Simulation summary

We ran r²SCAN-D4/SMD//B3LYP-D4 on aqueous-phase scission of the gallium–oxygen bond in Ga(OH)F(H<sub>2</sub>O)-OGa(OH)<sub>2</sub>(H<sub>2</sub>O) (a molecular model for Ga<sub>2</sub>O<sub>3</sub>) by H<sub>2</sub>O<sub>2</sub> (whose oxygen–oxygen bond stays intact) (3 added explicit waters, c(etchant) = 1 mol/L, via initial addition of the new group to the metal) (remark: this method missed its lab check; includes the metal's uptake of water; the metal may hold too few waters; forms with a further bridge, which can be much lower, were left out) and found that its product-complex free energy at 25 °C, referenced to the free reactants is -6.0 kJ mol⁻¹.

We ran r²SCAN + one-dimensional multiphonon theory with HSE06 coupling on an Al dopant on a Zn site neighboring a missing In atom in InGaZnO<sub>4</sub> in P2/m (cation-ordered model, 6-fold O-coordinated In site, mean neighbour distance 2.19 Å, spin moment 1 μB at charge -1 and 0 μB at charge -2) (remark: from an extrapolated curve; near or past the s-wave limit, so it only shows fast capture; such values missed their lab check badly, and real capture can be far faster) and found that its hole capture cross-section σ<sub>p</sub> at 300 K via direct multiphonon emission, defect charge q = -2 before capture is 8.7e-14 cm².

We ran r²SCAN+rVV10 on the band of the bend of OH bonded to Hf (mixed with the torsion of OH bonded to Hf; one mode per cell) at the reacting site after the step O-HfBr3* + H2O → O-HfBr2(OH)* + HBr (earlier: HfBr4 binds at O-H and loses Br as HBr) on OH-terminated α-cristobalite SiO<sub>2</sub>(101) with 4.9 single Si-OH groups per nm² (cell area 1.6 nm²) (remark: such values missed their lab check in r2SCAN+rVV10; the product may have lower forms; less sure, as it couples to atoms that were held) and found that its vibrational frequency in the harmonic approximation is 570 cm⁻¹ and its harmonic frequency with H replaced by D is 430 cm⁻¹.

We ran r²SCAN on an As dopant on an O site in bixbyite In<sub>2</sub>O<sub>3</sub> in Ia-3 and found that its unpaired electron count at charge +7 is 0.0.